| formula | symmetry | method | result |
|---|---|---|---|
| Rb2VO(P2O7) | Pnma, no. 62 | r2SCAN+U | magnetisation μ0M 0.054 T |
| RbUO3Br | P2_1/m, no. 11 | DFT-r2SCAN | O 2p orbital occupancy per atom 4.4; occupied O 2p band center relative to the valence band maximum -2.56 eV; Br 4p orbital occupancy per atom 5.4; occupied Br 4p band center relative to the valence band maximum -1.10 eV |
| NdCuMgSe3 | P2_1/m, no. 11 | DFT-r2SCAN | b-axis hole effective mass 0.39 m₀; hole band mass in a direction inclined at 2° to [100] 3.7 m₀ |
| Na2AcCrH8 | P-3m1, no. 164 | DFT-r2SCAN | Vzz(Na) -0.21 ×10²¹ V/m²; Na quadrupolar asymmetry parameter ηQ 0.06; magnitude of e²qQ/h at the Na site 0.537 MHz; frequency of the uppermost Na NQR line 0.268 MHz; Vzz(Ac) -22.9 ×10²¹ V/m²; Ac quadrupolar asymmetry parameter ηQ 0.00 |
| KSrPTe4 | P2_1/m, no. 11 | r2SCAN+rVV10 | Te 5p orbital occupancy per atom 4.6; occupied Te 5p band center relative to the valence band maximum -1.76 eV |
| Li2CeAs2 | P-3m1, no. 164 | DFT-HSE06 | computed bandgap 1.2 eV |
| Co2InGa | P4/mmm | DFT-r2SCAN | Co 3d orbital occupancy per atom 8.0; band center ε_3d − EF of occupied Co states -1.88 eV; In 5s orbital occupancy per atom 1.0; band center ε_5s − EF of occupied In states -6.96 eV; In 5p orbital occupancy per atom 2.3; band center ε_5p − EF of occupied In states -4.37 eV |
| Li4Ca3Si2N6 | C2/m | DFT-r2SCAN | pressure derivative of the band gap 9.8 meV/GPa; computed band gap volume deformation potential -1.05 eV; computed volume deformation potential of the minimum direct band gap -1.03 eV; bulk modulus 106 GPa |